crystal & space group & system & functional & remark & result \\
\hline
W2IrCo & P4/mmm & Ni substituting for Co, 1 in 8 & GGA-PBEsol & - & energy of substitution -0.03 eV \\
orthorhombic PdBaS$_2$ & Cmcm & (110) surface plane, film thickness 17.0 Å & GGA-PBEsol & - & ionisation energy 3.36 eV \\
orthorhombic SnGe$_5$Si$_2$ & Amm2 & As$_\text{Si}$, 1 in every 8 substituted & HSE & - & calculated energy gap between occupied and unoccupied states 0.000 eV \\
Zn4SSe2Te & R3m & (11-20) surface, 8.0 Å film & r2SCAN+D3(BJ) & - & conduction band minimum below the vacuum level 3.40 eV \\
rhombohedral Zr$_5$Hf$_2$C$_7$ & R$\bar{3}$m & - & r2SCAN+SOC & - & density of states N(E) averaged over approximately E$_F$ ± 0.4 eV 0.135 states/eV per atom \\
monoclinic InPt$_4$Hf & P2$_1$/m & neutral Ar$_\text{i}$, 24-atom cell, chemical potentials of the pure elements & SOGGA11 & doubtful: it includes the strain energy of another functional's geometry & E$_{form}$ 7.54 eV \\
monoclinic Ga$_2$LaSr & P2$_1$/m & (010) surface plane, film thickness 6.5 Å & HSE12s & - & vacuum work function 2.91 eV \\
trigonal Au$_7$Pd$_2$ & P$\bar{3}$1m & In$_\text{Au}$ (next to 6 Au and 6 Pd), 1 in every 21 substituted & TM & doubtful: it includes the strain energy of another functional's geometry & energy of substitution -1.21 eV \\
Nb5VW4 & P4/mmm & (101) surface, 9.4 Å film & MACE-MPA-0 (machine-learned potential) & - & E$_{surf}$ 3.08 J/m^2 \\
orthorhombic PtNd & Cmcm & - & r2SCAN+SOC & - & magnetization M 1.68 μ_B/atom \\
tetragonal Al$_2$NbTi & P4/mmm & - & r2SCAN+SOC & - & density of states N(E) averaged over approximately E$_F$ ± 0.4 eV 0.633 states/eV per atom \\
hexagonal Ni$_2$Fe & P$\bar{6}$2m & (10$\bar{1}$0) surface plane, film thickness 17.6 Å & HSE & doubtful: the cells may be in different spin or electronic states, so their differences needn't come from the stated change & density of states N(E) averaged over approximately E$_F$ ± 0.2 eV 0.331 states/eV per atom; DOS spin polarization near E$_F$ -29.94 %; largest local magnetic moment (spin contribution) 3.361 μB \\